HSE run on ZnAl2P2S (P3m1) (remark: or more) finished: HSE06-calculated hole mass mh along the highest-mass direction = 50 m0
r²SCAN run on TaPt3 (Pmmn), (021) surface finished: E_surf = 2.30 J/m^2
r²SCAN run on As₁₆Ba₁₅GdKSr₇(011̄) surface (P1) (remark: perhaps lowered by a distortion) finished: E_surf = 0.47 J/m^2
r2SCAN+rVV10 run on Sc5Te4Se4 (C2/m) finished: calculated E_gap = 0.00 eV